Relaxed structures from a DFT study of the etch step *Ru + *OH + HBr(g) → *Ru-Br + H2O(g) (HBr turning OH into H2O; once the site has reacted with 1 HBr) on bare RuO2(110)

They can include metastable forms and reference structures, such as a clean host or a free molecule. Learned potentials proposed many of the starting structures, and made any amorphous part.

A slab (BrHO72Ru36, net moment 9.3 μB), relaxed in r2SCAN+rVV10 with the first 36 atoms held:
110
Lattice="11.253 0 0 -4.1649 10.4539 0 0 0 25" pbc="T T F"
O 0 0 6
O 8.683 1.742 6
O 6.114 3.484 6
O 3.544 5.227 6
O 0.975 6.969 6
O -1.594 8.711 6
O 2.367 0.725 7.229
Ru 4.341 0.871 7.229
Ru 9.967 0.871 7.229
O 6.316 1.017 7.229
O -0.202 2.467 7.229
Ru 1.772 2.613 7.229
Ru 7.398 2.613 7.229
O 3.746 2.759 7.229
O 8.481 4.21 7.229
Ru -0.797 4.356 7.229
Ru 4.829 4.356 7.229
O 1.177 4.501 7.229
O 5.911 5.952 7.229
Ru 2.26 6.098 7.229
Ru 7.886 6.098 7.229
O -1.392 6.244 7.229
O 3.342 7.694 7.229
Ru -0.31 7.84 7.229
Ru 5.316 7.84 7.229
O 7.29 7.986 7.229
O 0.773 9.436 7.229
Ru -2.879 9.582 7.229
Ru 2.747 9.582 7.229
O 4.721 9.728 7.229
O 0 0 8.457
O 8.683 1.742 8.457
O 6.114 3.484 8.457
O 3.544 5.227 8.457
O 0.975 6.969 8.457
O -1.594 8.711 8.457
O 4.339 0.866 9.105
O 1.774 2.608 9.105
O -0.797 4.358 9.101
O 7.888 6.101 9.102
O 5.318 7.841 9.101
O 2.742 9.582 9.105
Ru 5.61 0.007 10.342
Ru 3.069 1.729 10.342
Ru 0.488 3.484 10.322
Ru -2.081 5.229 10.328
Ru 6.602 6.971 10.328
Ru 4.031 8.712 10.322
Ru 11.25 0.002 10.413
O 1.974 0.144 10.389
O 6.704 1.597 10.373
Ru 8.678 1.745 10.412
O -0.6 1.89 10.378
O 4.142 3.334 10.374
Ru 6.114 3.485 10.412
O 8.088 3.634 10.374
O 1.574 5.079 10.376
Ru 3.548 5.223 10.413
O 5.522 5.373 10.374
O -0.997 6.821 10.385
Ru 0.978 6.967 10.414
O 2.953 7.112 10.378
O 7.681 8.568 10.385
Ru -1.596 8.71 10.428
O 0.378 8.856 10.389
O 5.11 10.31 10.376
O 4.344 0.874 11.607
O 1.772 2.613 11.555
O -0.797 4.357 11.569
O 7.887 6.099 11.569
O 5.317 7.842 11.569
O 2.746 9.582 11.555
O 11.226 0.016 12.345
O 8.666 1.753 12.335
O 6.115 3.485 12.335
O 3.561 5.214 12.336
O 0.999 6.95 12.345
O -1.606 8.695 12.346
Ru 1.77 2.605 13.403
Ru -0.797 4.356 13.422
Ru 7.887 6.1 13.421
Ru 5.316 7.841 13.422
Ru 2.74 9.578 13.403
O 2.349 0.729 13.545
O 0.783 9.421 13.545
Ru 4.335 0.861 13.562
O 6.31 0.986 13.591
O -0.196 2.49 13.612
O 3.721 2.742 13.591
O 8.493 4.235 13.625
O 1.173 4.471 13.615
O 5.931 5.973 13.625
O -1.397 6.235 13.604
O 3.36 7.709 13.611
Ru -0.277 7.817 13.594
O 7.284 7.979 13.604
Ru -2.913 9.605 13.594
O 4.694 9.713 13.616
Ru 9.938 0.888 13.675
Ru 7.387 2.609 13.666
Ru 4.83 4.342 13.666
Ru 2.286 6.076 13.674
O 11.207 0.028 14.747
O 1.018 6.937 14.747
O 8.665 1.762 14.798
O 6.111 3.48 14.789
O 3.57 5.216 14.796
O -1.6 8.704 14.878
H -1.2 9.294 15.546
Br 4.284 0.785 16.032

A slab (Br2O71Ru36, net moment 9.3 μB), relaxed in r2SCAN+rVV10 with the first 36 atoms held:
109
Lattice="11.253 0 0 -4.1649 10.4539 0 0 0 25" pbc="T T F"
O 0 0 6
O 8.683 1.742 6
O 6.114 3.484 6
O 3.544 5.227 6
O 0.975 6.969 6
O -1.594 8.711 6
O 2.367 0.725 7.229
Ru 4.341 0.871 7.229
Ru 9.968 0.871 7.229
O 6.316 1.017 7.229
O -0.202 2.468 7.229
Ru 1.772 2.613 7.229
Ru 7.398 2.613 7.229
O 3.746 2.759 7.229
O 8.481 4.21 7.229
Ru -0.797 4.356 7.229
Ru 4.829 4.356 7.229
O 1.177 4.501 7.229
O 5.911 5.952 7.229
Ru 2.26 6.098 7.229
Ru 7.886 6.098 7.229
O -1.392 6.244 7.229
O 3.342 7.694 7.229
Ru -0.31 7.84 7.229
Ru 5.316 7.84 7.229
O 7.29 7.986 7.229
O 0.773 9.436 7.229
Ru -2.879 9.582 7.229
Ru 2.747 9.582 7.229
O 4.721 9.728 7.229
O 0 0 8.457
O 8.683 1.742 8.457
O 6.114 3.484 8.457
O 3.544 5.227 8.457
O 0.975 6.969 8.457
O -1.594 8.711 8.457
O 4.342 0.871 9.106
O 1.779 2.609 9.105
O -0.792 4.364 9.1
O 7.892 6.107 9.102
O 5.322 7.848 9.1
O 2.741 9.588 9.105
Ru 5.61 0.012 10.346
Ru 3.075 1.731 10.346
Ru 0.492 3.485 10.319
Ru -2.078 5.233 10.327
Ru 6.605 6.976 10.327
Ru 4.031 8.716 10.319
Ru 0.003 0.004 10.412
O 1.979 0.146 10.391
O 6.705 1.601 10.377
Ru 8.682 1.749 10.407
O -0.596 1.893 10.369
O 4.145 3.337 10.377
Ru 6.118 3.49 10.407
O 8.091 3.638 10.363
O 1.576 5.083 10.381
Ru 3.551 5.228 10.407
O 5.525 5.378 10.363
O -0.996 6.827 10.397
Ru 0.977 6.974 10.412
O 2.954 7.116 10.37
O 7.686 8.57 10.397
O 0.378 8.861 10.391
O 5.114 10.314 10.381
Ru -1.593 8.714 10.454
O 4.336 0.863 11.619
O 1.772 2.608 11.555
O -0.794 4.354 11.56
O 7.888 6.101 11.566
O 5.313 7.843 11.56
O 2.742 9.58 11.555
O -0.01 0.038 12.341
O 8.676 1.776 12.325
O 6.132 3.511 12.327
O 3.578 5.232 12.325
O 1.014 6.973 12.341
O -1.589 8.72 12.386
Ru 1.784 2.615 13.403
Ru -0.78 4.366 13.412
Ru 7.901 6.12 13.421
Ru 5.319 7.86 13.412
Ru 2.744 9.594 13.403
O 2.356 0.745 13.614
Ru 4.351 0.884 13.59
O 6.326 1.007 13.556
O -0.184 2.501 13.623
O 3.734 2.765 13.556
O 8.51 4.256 13.626
O 1.189 4.481 13.594
O 5.944 5.995 13.625
O -1.373 6.237 13.558
O 3.366 7.724 13.623
Ru -0.245 7.809 13.633
O 7.277 8.001 13.558
O 0.795 9.433 13.613
Ru -2.933 9.632 13.633
O 4.697 9.732 13.594
Ru 9.936 0.909 13.667
Ru 7.399 2.631 13.653
Ru 4.846 4.362 13.653
Ru 2.307 6.082 13.667
O 11.17 0.04 14.76
O 8.666 1.776 14.791
O 6.129 3.507 14.773
O 3.582 5.224 14.79
O 1.043 6.907 14.76
Br -1.686 8.577 15.553
Br 4.443 1.019 16.016

A slab (Br2O71Ru36, net moment 9.3 μB), relaxed in r2SCAN+rVV10 with the first 36 atoms held:
109
Lattice="11.253 0 0 -4.1649 10.4539 0 0 0 25" pbc="T T F"
O 0 0 6
O 8.683 1.742 6
O 6.114 3.484 6
O 3.544 5.227 6
O 0.975 6.969 6
O -1.594 8.711 6
O 2.367 0.725 7.229
Ru 4.341 0.871 7.229
Ru 9.967 0.871 7.229
O 6.316 1.017 7.229
O -0.202 2.467 7.229
Ru 1.772 2.613 7.229
Ru 7.398 2.613 7.229
O 3.746 2.759 7.229
O 8.481 4.21 7.229
Ru -0.797 4.356 7.229
Ru 4.829 4.356 7.229
O 1.177 4.501 7.229
O 5.911 5.952 7.229
Ru 2.26 6.098 7.229
Ru 7.886 6.098 7.229
O -1.392 6.244 7.229
O 3.342 7.694 7.229
Ru -0.31 7.84 7.229
Ru 5.316 7.84 7.229
O 7.29 7.986 7.229
O 0.773 9.436 7.229
Ru -2.879 9.582 7.229
Ru 2.747 9.582 7.229
O 4.721 9.728 7.229
O 0 0 8.457
O 8.683 1.742 8.457
O 6.114 3.484 8.457
O 3.544 5.227 8.457
O 0.975 6.969 8.457
O -1.594 8.711 8.457
O 4.336 0.862 9.102
O 1.767 2.605 9.1
O -0.805 4.359 9.105
O 7.886 6.097 9.106
O 5.322 7.835 9.105
O 2.741 9.575 9.1
Ru 3.052 1.736 10.326
Ru 0.483 3.483 10.319
Ru 9.153 5.238 10.346
Ru 6.618 6.957 10.346
Ru 4.032 8.707 10.319
Ru 1.457 10.447 10.326
O 1.971 0.142 10.397
O 6.703 1.59 10.363
Ru 8.676 1.741 10.407
O -0.601 1.886 10.381
O 4.136 3.33 10.363
Ru 6.11 3.478 10.407
O 8.082 3.632 10.377
O 1.571 5.076 10.369
Ru 3.546 5.219 10.407
O 5.522 5.368 10.377
O -1.004 6.822 10.391
Ru 0.971 6.965 10.412
O 2.949 7.108 10.381
O 7.685 8.561 10.391
O 0.377 8.852 10.397
O 5.109 10.307 10.369
Ru 7.085 10.449 10.411
Ru -1.597 8.708 10.454
O 4.34 0.868 11.566
O 1.769 2.615 11.56
O -0.797 4.36 11.555
O 7.892 6.106 11.619
O 5.321 7.842 11.555
O 2.75 9.58 11.56
O 8.649 1.737 12.325
O 6.096 3.458 12.327
O 3.552 5.193 12.325
O 0.985 6.931 12.341
O 7.049 10.449 12.34
O -1.601 8.703 12.386
Ru 4.327 0.849 13.421
Ru 1.755 2.603 13.412
Ru -0.81 4.353 13.403
Ru 5.319 7.828 13.403
Ru 2.743 9.562 13.412
O 2.348 0.732 13.558
O 6.284 0.974 13.625
O -0.214 2.488 13.593
O 3.719 2.713 13.625
O 8.494 4.204 13.556
O 1.158 4.468 13.622
O 5.902 5.962 13.557
Ru 7.877 6.085 13.589
O -1.381 6.224 13.613
O 3.365 7.69 13.593
Ru -0.257 7.79 13.633
O 7.268 7.989 13.613
O 0.785 9.421 13.558
Ru -2.946 9.613 13.633
O 4.697 9.699 13.622
Ru 9.921 0.886 13.666
Ru 7.381 2.607 13.653
Ru 4.829 4.337 13.653
Ru 2.292 6.059 13.666
O 11.185 0.062 14.76
O 8.647 1.745 14.79
O 6.099 3.463 14.773
O 3.561 5.194 14.791
O 1.058 6.928 14.76
Br -1.504 8.845 15.552
Br 7.788 5.954 16.016

A slab (Br2O71Ru36, net moment 9.7 μB), relaxed in r2SCAN+rVV10 with the first 36 atoms held:
109
Lattice="11.253 0 0 -4.1649 10.4539 0 0 0 25" pbc="T T F"
O 0 0 6
O 8.683 1.742 6
O 6.114 3.484 6
O 3.544 5.227 6
O 0.975 6.969 6
O -1.594 8.711 6
O 2.367 0.725 7.229
Ru 4.341 0.871 7.229
Ru 9.967 0.871 7.229
O 6.316 1.017 7.229
O -0.202 2.467 7.229
Ru 1.772 2.613 7.229
Ru 7.398 2.613 7.229
O 3.746 2.759 7.229
O 8.481 4.21 7.229
Ru -0.797 4.356 7.229
Ru 4.829 4.356 7.229
O 1.177 4.501 7.229
O 5.911 5.952 7.229
Ru 2.26 6.098 7.229
Ru 7.886 6.098 7.229
O -1.392 6.244 7.229
O 3.342 7.694 7.229
Ru -0.31 7.84 7.229
Ru 5.316 7.84 7.229
O 7.29 7.986 7.229
O 0.773 9.436 7.229
Ru -2.879 9.582 7.229
Ru 2.747 9.582 7.229
O 4.721 9.728 7.229
O 0 0 8.457
O 8.683 1.742 8.457
O 6.114 3.484 8.457
O 3.544 5.227 8.457
O 0.975 6.969 8.457
O -1.594 8.711 8.457
O 4.339 0.868 9.106
O 1.775 2.606 9.105
O -0.8 4.363 9.105
O 7.888 6.101 9.106
O 5.324 7.841 9.105
O 2.739 9.582 9.105
Ru 5.61 0.009 10.345
Ru 3.071 1.73 10.346
Ru 0.487 3.484 10.318
Ru 9.156 5.239 10.345
Ru 6.618 6.96 10.346
Ru 4.032 8.711 10.318
O 1.98 0.142 10.391
O 6.704 1.596 10.37
Ru 8.682 1.743 10.406
O -0.6 1.891 10.373
O 4.141 3.334 10.37
Ru 6.114 3.484 10.409
O 8.086 3.635 10.37
O 1.575 5.078 10.373
Ru 3.546 5.226 10.406
O 5.524 5.373 10.37
O -1.005 6.827 10.391
Ru 0.969 6.973 10.402
O 2.954 7.111 10.373
O 7.689 8.562 10.391
Ru -1.595 8.711 10.434
O 0.374 8.861 10.391
O 5.109 10.312 10.373
Ru -4.159 10.45 10.402
O 4.348 0.88 11.614
O 1.772 2.612 11.558
O -0.798 4.357 11.558
O 7.88 6.089 11.614
O 5.317 7.841 11.558
O 2.746 9.582 11.558
O 11.213 0.027 12.317
O 8.658 1.759 12.328
O 6.114 3.484 12.331
O 3.57 5.209 12.328
O 1.014 6.942 12.318
O -1.595 8.711 12.364
Ru 1.77 2.607 13.408
Ru -0.796 4.362 13.408
Ru 5.321 7.844 13.408
Ru 2.742 9.578 13.408
O 2.333 0.728 13.545
O -1.358 6.241 13.545
Ru -0.236 7.79 13.55
O 7.275 8.017 13.545
O 0.788 9.406 13.545
Ru -2.954 9.633 13.549
Ru 4.327 0.849 13.582
O 6.302 0.986 13.609
O -0.201 2.497 13.613
O 3.723 2.735 13.609
O 8.505 4.234 13.609
O 1.176 4.472 13.613
O 5.926 5.983 13.609
Ru 7.901 6.12 13.582
O 3.369 7.706 13.613
O 4.694 9.717 13.613
Ru 9.917 0.906 13.684
Ru 7.388 2.62 13.661
Ru 4.84 4.348 13.661
Ru 2.31 6.063 13.684
O 11.183 0.047 14.739
O 1.045 6.922 14.739
O 8.659 1.758 14.807
O 6.114 3.484 14.784
O 3.569 5.21 14.806
Br 4.182 0.636 16
Br 8.046 6.333 16
